Calculated properties

At the LAK on r²SCAN geometries level, a Zn atom (bonded to 4 O; 3.92 Å from the defect) at an O vacancy (charge +2; the missing O was bonded to 1 In and 3 Zn; nearest metals Zn at 2.2 Å, In at 2.3 Å, Zn at 2.3 Å, Zn at 2.5 Å and Zn at 3.3 Å) in amorphous indium-zinc oxide (1:5 In:Zn) (remark: such values missed their lab check; a learned potential made the glass) shows a ⁶⁷Zn NQCC (C_Q) of -10.7 MHz.

According to r²SCAN, a Zn atom (bonded to 4 O at 1.93 to 2.08 Å) in amorphous gallium-zinc oxide (1:2 Ga:Zn) (undefected host, quenched structure no. 6) (remark: such values missed their lab check; a learned potential made the glass) has a ⁶⁷Zn NQCC (C_Q) of 24.5 MHz and a η (EFG) of 0.21.

At the HSE06 on r²SCAN geometries level, a Zn atom (bonded to 4 O at 1.87 to 2.13 Å) in non-crystalline In–Ga–Zn oxide with [In]:[Ga]:[Zn] = 1:3:6 (undefected host, quenched structure no. 7) (remark: such values missed their lab check; a learned potential made the glass) shows a ⁶⁷Zn NQCC (C_Q) of -26.4 MHz.

According to HSE06 on r²SCAN geometries, a Zn atom (bonded to 4 O; 3.66 Å from the defect) (the higher in coupling of 2 such) at an O vacancy holding one H (charge -1; as H on metal; the missing O was bonded to 1 In and 2 Zn; nearest metals Zn at 1.7 Å, Zn at 1.9 Å, In at 2.1 Å, Zn at 3.3 Å and Zn at 3.5 Å) in amorphous indium-zinc oxide (1:1 In:Zn) (remark: such values missed their lab check; a learned potential made the glass; it may ionize in a larger cell; metals trap two of the electrons, and in HSE06 such forms are almost never as stable as charge +1) has a ⁶⁷Zn NQCC (C_Q) of -14.9 MHz.

According to r²SCAN, a Zn atom (bonded to 4 O; 3.08 Å from the defect) at interstitial H (charge +1; as a hydroxyl; nearest metals Ga at 2.4 Å, Zn at 2.5 Å, Ga at 2.7 Å, Zn at 2.8 Å and In at 2.9 Å) in amorphous In-Ga-Zn oxide (In:Ga:Zn = 1:1:2) (remark: such values missed their lab check; a learned potential made the glass) has a ⁶⁷Zn NQCC (C_Q) of 20.4 MHz and a η (EFG) of 0.72.

According to r²SCAN, a Zn atom (bonded to 4 O; 2.64 Å from the defect) at an O vacancy holding one H (charge +1; as H on metal; the missing O was bonded to 1 In and 3 Zn; nearest metals Zn at 1.8 Å, In at 2.1 Å, Zn at 2.5 Å, Zn at 2.6 Å and Zn at 2.9 Å) in amorphous indium-zinc oxide (1:3 In:Zn) (remark: such values missed their lab check; a learned potential made the glass) has a ⁶⁷Zn NQCC (C_Q) of 29.6 MHz and a η (EFG) of 0.27.

According to HSE06 on r²SCAN geometries, a Zn atom (bonded to 5 O; to 4 O without the defect; 3.44 Å from the defect) at interstitial H (charge -1; as H on metal; nearest metals In at 1.8 Å, Zn at 1.9 Å, Zn at 2.1 Å, In at 2.9 Å and In at 2.9 Å) in amorphous indium-zinc oxide (1:2 In:Zn) (remark: such values missed their lab check; a learned potential made the glass; usually not the lowest form at this charge) has a ⁶⁷Zn NQCC (C_Q) of -18.7 MHz.

At the r²SCAN level, a Zn atom (bonded to 4 O; 2.70 Å from the defect) at an O vacancy holding one H (charge +1; as H on metal; the missing O was bonded to 2 In and 2 Zn; nearest metals Zn at 1.9 Å, In at 2.2 Å, In at 2.3 Å, Zn at 2.7 Å and In at 3.8 Å) in amorphous In-Zn oxide (In:Zn = 5:1) (remark: such values missed their lab check; a learned potential made the glass) shows a ⁶⁷Zn NQCC (C_Q) of 35.5 MHz and a η (EFG) of 0.88.

According to r²SCAN, a Zn atom (bonded to 5 O at 2.01 to 2.13 Å) in amorphous gallium-zinc oxide (5:1 Ga:Zn) (undefected host, quenched structure no. 4) (remark: such values missed their lab check; a learned potential made the glass; the sign means little, as η is near 1) has a ⁶⁷Zn NQCC (C_Q) of -8.9 MHz and a η (EFG) of 0.93.

At the HSE06 on r²SCAN geometries level, a Zn atom (bonded to 4 O at 1.90 to 2.03 Å) in amorphous Ga-Zn oxide (Ga:Zn = 1:1) (defect-free, quenched sample 5) (remark: such values missed their lab check; a learned potential made the glass) shows a ⁶⁷Zn NQCC (C_Q) of 26.4 MHz.

According to HSE06 on r²SCAN geometries, a Zn atom (bonded to 4 O; 2.49 Å from the defect) at interstitial H (charge +1; as a hydroxyl; nearest metals Zn at 2.2 Å, Zn at 2.4 Å, Zn at 2.4 Å, Zn at 2.5 Å and Zn at 3.2 Å) in non-crystalline In–Ga–Zn oxide with [In]:[Ga]:[Zn] = 2:1:3 (remark: such values missed their lab check; a learned potential made the glass; includes a lasting rearrangement of the glass) has a ⁶⁷Zn NQCC (C_Q) of -19.1 MHz.

At the LAK on r²SCAN geometries level, a Zn atom (neighbours O at 1.98, 2.04, 2.11 and 2.14 Å; H at 1.69 Å; nearest metal In at 2.89 Å; 1.69 Å from the defect) at an O vacancy holding one H (charge -1; as H on metal; the missing O was bonded to 3 In and 1 Zn; nearest metals In at 2.1 Å, In at 2.1 Å, In at 2.4 Å, Zn at 2.4 Å and Zn at 3.0 Å) in amorphous InGaZnO4 (remark: such values missed their lab check; a learned potential made the glass; it may ionize in a larger cell; metals trap two of the electrons, and in HSE06 such forms are almost never as stable as charge +1) shows a ⁶⁷Zn NQCC (C_Q) of 13.6 MHz and a η (EFG) of 0.84.

At the HSE06 on r²SCAN geometries level, a Zn atom (bonded to 4 O; 3.38 Å from the defect) at an O vacancy holding two H (charge +2; as one H on metal and a hydroxyl; the missing O was bonded to 2 In and 1 Ga; nearest metals Ga at 1.8 Å, In at 2.1 Å, In at 2.5 Å, Ga at 2.9 Å and Zn at 3.1 Å) in amorphous In-Ga-Zn oxide (In:Ga:Zn = 2:3:1) (remark: such values missed their lab check; a learned potential made the glass) shows a ⁶⁷Zn NQCC (C_Q) of 10.1 MHz.

At the HSE06 on r²SCAN geometries level, a Zn atom (bonded to 4 O; 3.40 Å from the defect) at an O vacancy (charge +2; the missing O was bonded to 4 Zn; nearest metals Zn at 2.1 Å, Zn at 2.4 Å, Zn at 2.5 Å, Zn at 2.5 Å and Zn at 3.0 Å) in amorphous gallium-zinc oxide (1:5 Ga:Zn) (remark: such values missed their lab check; a learned potential made the glass) shows a ⁶⁷Zn NQCC (C_Q) of -17.6 MHz.

According to LAK on r²SCAN geometries, a Zn atom (bonded to 4 O; 3.76 Å from the defect) at an O vacancy holding one H (charge +1; as H on metal; the missing O was bonded to 2 Ga and 1 Zn; nearest metals Ga at 1.9 Å, Zn at 2.0 Å, Ga at 2.5 Å, Ga at 2.5 Å and Zn at 3.5 Å) in amorphous Ga-Zn oxide (Ga:Zn = 2:1) (remark: such values missed their lab check; a learned potential made the glass; includes a lasting rearrangement of the glass) has a ⁶⁷Zn NQCC (C_Q) of 23.2 MHz.

According to LAK on r²SCAN geometries, a Zn atom (bonded to 4 O; 3.88 Å from the defect) at an O vacancy (charge 0; the missing O was bonded to 2 In and 1 Ga; nearest metals In at 1.6 Å, Ga at 1.7 Å, In at 2.2 Å, In at 3.1 Å and Zn at 3.5 Å) in non-crystalline In–Ga–Zn oxide with [In]:[Ga]:[Zn] = 3:1:1 (remark: such values missed their lab check; a learned potential made the glass) has a ⁶⁷Zn NQCC (C_Q) of 22.3 MHz.

At the r²SCAN level, a Zn atom (bonded to 4 O; 3.32 Å from the defect) at an O vacancy with one H 2.7 Å away (charge -1; as H on metal; the missing O was bonded to 1 In and 3 Zn; the metals nearest to the vacant site are Zn at 1.6 Å, Zn at 1.8 Å, In at 2.0 Å, Zn at 2.2 Å and Zn at 3.1 Å) in non-crystalline In–Ga–Zn oxide with [In]:[Ga]:[Zn] = 5:1:6 (remark: such values missed their lab check; a learned potential made the glass; it may ionize in a larger cell; metals trap two of the electrons, and in HSE06 such forms are almost never as stable as charge +1) shows a ⁶⁷Zn NQCC (C_Q) of 25.1 MHz and a η (EFG) of 0.51.

According to HSE06 on r²SCAN geometries, a Zn atom (bonded to 4 O at 1.91 to 2.03 Å) in amorphous In-Ga-Zn oxide (In:Ga:Zn = 1:2:1) (defect-free, quenched sample 8) (remark: such values missed their lab check; a learned potential made the glass) has a ⁶⁷Zn NQCC (C_Q) of 31.2 MHz.

At the LAK on r²SCAN geometries level, a Zn atom (bonded to 4 O; 3.53 Å from the defect) at interstitial H (charge -1; as a hydroxyl; nearest metals Zn at 2.4 Å, Zn at 2.6 Å, In at 2.7 Å, In at 2.8 Å and In at 2.8 Å) in amorphous In-Zn oxide (In:Zn = 2:1) (remark: such values missed their lab check; a learned potential made the glass; it may ionize in a larger cell; metals trap two of the electrons, and in HSE06 such forms are almost never as stable as charge +1) shows a ⁶⁷Zn NQCC (C_Q) of 17.9 MHz.

According to LAK on r²SCAN geometries, a Zn atom (bonded to 4 O; 2.39 Å from the defect) at interstitial H (charge +1; as a hydroxyl; nearest metals Zn at 2.4 Å, Zn at 2.4 Å, In at 2.5 Å, In at 2.6 Å and Ga at 2.7 Å) in non-crystalline In–Ga–Zn oxide with [In]:[Ga]:[Zn] = 2:1:2 (remark: such values missed their lab check; a learned potential made the glass) has a ⁶⁷Zn NQCC (C_Q) of -17.0 MHz.

At the r²SCAN level, a Zn atom (bonded to 4 O; 3.40 Å from the defect) at an O vacancy holding one H (charge +1; as H on metal; the missing O was bonded to 1 Ga and 2 Zn; nearest metals Ga at 1.8 Å, Zn at 2.1 Å, Zn at 2.8 Å, Zn at 3.2 Å and Zn at 3.3 Å) in non-crystalline In–Ga–Zn oxide with [In]:[Ga]:[Zn] = 1:1:4 (remark: such values missed their lab check; a learned potential made the glass; the sign means little, as η is near 1) shows a ⁶⁷Zn NQCC (C_Q) of -17.1 MHz and a η (EFG) of 0.90.

According to HSE06 on r²SCAN geometries, a Zn atom (bonded to 4 O at 1.97 to 2.07 Å) in non-crystalline In–Ga–Zn oxide with [In]:[Ga]:[Zn] = 1:4:1 (undefected host, quenched structure no. 3) (remark: such values missed their lab check; a learned potential made the glass) has a ⁶⁷Zn NQCC (C_Q) of -11.3 MHz.

At the r²SCAN level, a Zn atom (bonded to 4 O; 2.31 Å from the defect) at interstitial H (charge +1; as a hydroxyl; nearest metals Zn at 2.3 Å, Zn at 2.5 Å, Zn at 2.8 Å, Ga at 3.1 Å and Zn at 3.1 Å) in amorphous In-Ga-Zn oxide (In:Ga:Zn = 3:1:2) (remark: such values missed their lab check; a learned potential made the glass) shows a ⁶⁷Zn NQCC (C_Q) of 43.3 MHz and a η (EFG) of 0.70.

At the HSE06 on r²SCAN geometries level, a Zn atom (bonded to 4 O; 3.13 Å from the defect) at interstitial H (charge -1; as a hydroxyl; nearest metals Zn at 2.6 Å, Ga at 2.7 Å, In at 2.7 Å, In at 2.7 Å and Zn at 3.1 Å) in non-crystalline In–Ga–Zn oxide with [In]:[Ga]:[Zn] = 2:1:1 (remark: such values missed their lab check; a learned potential made the glass; it may ionize in a larger cell; metals trap two of the electrons, and in HSE06 such forms are almost never as stable as charge +1; the sign means little, as η is near 1) shows a ⁶⁷Zn NQCC (C_Q) of -33.5 MHz.